{"formula": "CuAuSb4", "sg": "P21/c, no. 14", "xc": "r²SCAN", "states at the Fermi level [per eV per atom]": 0.39}
{"formula": "ordered Ba0.25Sr0.75Zn2", "sg": "P3m1, no. 156", "xc": "r²SCAN", "states at the Fermi level [per eV per atom]": 0.52}
{"formula": "ordered La3In0.75Al0.25", "sg": "P4/mmm, no. 123", "xc": "r²SCAN", "states at the Fermi level [per eV per atom]": 1.32}
{"formula": "BaPd2Zn3", "sg": "Cmcm, no. 63", "xc": "r²SCAN", "states at the Fermi level [per eV per atom]": 0.50}
{"formula": "LiNb2B6", "sg": "P6/mmm, no. 191", "xc": "r²SCAN", "states at the Fermi level [per eV per atom]": 0.22}
{"formula": "NiAuSn4", "sg": "P21/c", "xc": "r²SCAN", "states at the Fermi level [per eV per atom]": 0.38}
{"formula": "Cu2V3W(PO4)6", "sg": "P1, no. 1", "xc": "r2SCAN+U", "states at the Fermi level [per eV per atom]": 0.29}
{"formula": "Mg12ZnGa3", "sg": "P4/mmm, no. 123", "xc": "r²SCAN", "states at the Fermi level [per eV per atom]": 0.34}